Computed values

| formula | system | functional | remark | distance from Mo to its nearest atom [Å] |
|---|---|---|---|---|
| additional molybdenum atom in the amorphous Al2SiO5 matrix | for q = +1, averaged over cells with only the lowest-energy site of each counted | r²SCAN | this method missed its lab check; a learned potential made the glass | 2.19 |